* α-cristobalite SiO2(101) at a hydroxyl coverage of 4.9 nm⁻² (one OH per silanol Si), reaction O-H* + SiCl4 + NMe3 → O-SiCl3* + NMe3·HCl (first ligand exchange), computational cell spanning 1.63 nm^2: RPBE//r²SCAN+rVV10 (remark: not checked against measurements) joint adsorption energy of both molecules before reaction, negative if bound -0.06 eV, E(separated products) − E(separated reactants) -0.56 eV, ΔE_rxn (separated reactants → separated products, best site found) -0.54 eV, energy of the adsorbed products relative to the separated reactants, prior to desorption -1.02 eV, gaseous product desorption energy 0.47 eV